Within DFT-r2SCAN, Br4 In1 Na2 Tl1 in P2/m, #10 (+3% uniaxial strain along [100], other dimensions held) is found to have a lowest q = 0 optical phonon frequency ν_opt (minus sign if imaginary) of 27.91 cm-1.
Zr4PtAg in P4/mmm was studied in DFT-PBEsol, where its lowest q = 0 optical phonon frequency ν_opt (minus sign if imaginary) equals 73.61 cm-1.
Within DFT-r2SCAN, Ge1 O8 Sn3 in P-4m2, #115 (+1% biaxial strain in the (110) plane) is found to have a lowest q = 0 optical phonon frequency ν_opt (minus sign if imaginary) of 55.76 cm-1, a mean electronic dielectric constant ε_∞ of 3.836 and a polarization-averaged long-wavelength refractive index of 1.958.
Within DFT-r2SCAN, Cu1 F6 Pt1 in R-3, #148 (+1% uniaxial strain along [0001]) is found to have a lowest q = 0 optical phonon frequency ν_opt (minus sign if imaginary) of -1114 cm-1.
LaCoPoO6 in P312 was studied in DFT-HSE06, where its lowest q = 0 optical phonon frequency ν_opt (minus sign if imaginary) equals 113.8 cm-1.
Within rVV10, Ga1 In1 S1 Se1 in P63mc, #186 (+1.5% shear strain between [1-100] and [0001]) is found to have a lowest q = 0 optical phonon frequency ν_opt (minus sign if imaginary) of 17.09 cm-1.
Cu1 In1 Y1 in P63/mmc, #194 was studied in DFT-HSE06, where its lowest q = 0 optical phonon frequency ν_opt (minus sign if imaginary) equals 41.87 cm-1.
Measurements on Ge2 N2 O1 (phase not stated) find a refractive index of 1.8 (film, GeO2 layer nitrided by long ammonia anneal). Ge2 N2 O1 in Cmc21, #36 (+0.8% biaxial strain in the (001) plane) was studied in DFT-PBEsol, where its lowest q = 0 optical phonon frequency ν_opt (minus sign if imaginary) equals 137.0 cm-1, its mean electronic dielectric constant ε_∞ equals 4.157 and its polarization-averaged long-wavelength refractive index equals 2.039.
Within DFT-PBEsol, Au2 Tl1 Y1 in Fm-3m, #225 is found to have a lowest q = 0 optical phonon frequency ν_opt (minus sign if imaginary) of 69.99 cm-1.
Within SevenNet-l3i5 (machine-learned potential), Hg4 S1 Se2 Te1 in Cmmm, #65 is found to have a lowest q = 0 optical phonon frequency ν_opt (minus sign if imaginary) of -90.25 cm-1.
Within DFT-PBEsol, CaMgPH in P4/nmm is found to have a lowest q = 0 optical phonon frequency ν_opt (minus sign if imaginary) of 98.35 cm-1.
Within r2SCAN+D3(BJ), Se1 Te5 Zr3 in R3, #146 is found to have a lowest q = 0 optical phonon frequency ν_opt (minus sign if imaginary) of 68.03 cm-1.
Within HSEsol, Cr2 Ti1 in Fd-3m, #227 is found to have a lowest q = 0 optical phonon frequency ν_opt (minus sign if imaginary) of 248.8 cm-1.
NbTa2W3 in P2/m was studied in MACE-MPA-0 (machine-learned potential), where its lowest q = 0 optical phonon frequency ν_opt (minus sign if imaginary) equals 98.23 cm-1.
Within DFT-PBEsol, C1 Mo1 N1 Zr1 in P-6, #174 is found to have a lowest q = 0 optical phonon frequency ν_opt (minus sign if imaginary) of 154.7 cm-1.
Within Tersoff (force field), hexagonal-diamond Ge in P63/mmc (-1.2% biaxial strain in the (11-20) plane) is found to have a lowest q = 0 optical phonon frequency ν_opt (minus sign if imaginary) of 109.4 cm-1.
Ag1 As1 Cu1 O4 in I-4, #82 (+3% shear strain between [100] and [001]) was studied in DFT-HSE06, where its lowest q = 0 optical phonon frequency ν_opt (minus sign if imaginary) equals 65.56 cm-1.
Os2 Sn1 Ti1 in Fm-3m, #225 was studied in DFT (LDA), where its lowest q = 0 optical phonon frequency ν_opt (minus sign if imaginary) equals 177.3 cm-1.
F3 Li2 Na1 in Immm, #71 was studied in DFT-HSE06, where its lowest q = 0 optical phonon frequency ν_opt (minus sign if imaginary) equals 21.19 cm-1.
Within DFT-r2SCAN, Cd1 Li2 Se4 Si1 in I-4, #82 (-0.8% uniaxial strain along [100]) is found to have a lowest q = 0 optical phonon frequency ν_opt (minus sign if imaginary) of 58.96 cm-1.
Within DFT-PBEsol, Fe5 Ga1 in Cmmm, #65 is found to have a lowest q = 0 optical phonon frequency ν_opt (minus sign if imaginary) of 99.31 cm-1.
Within DFT-r2SCAN, Cl5 Co1 F1 Sn1 in P1, #1 (at 2 GPa) is found to have a lowest q = 0 optical phonon frequency ν_opt (minus sign if imaginary) of 91.12 cm-1.
Within DFT-r2SCAN, Ti2N in P-3m1 is found to have a lowest q = 0 optical phonon frequency ν_opt (minus sign if imaginary) of 197.0 cm-1.
Al1 In4 P3 Sb2 in Imm2, #44 (at 2 GPa) was studied in DFT-r2SCAN, where its lowest q = 0 optical phonon frequency ν_opt (minus sign if imaginary) equals 31.68 cm-1.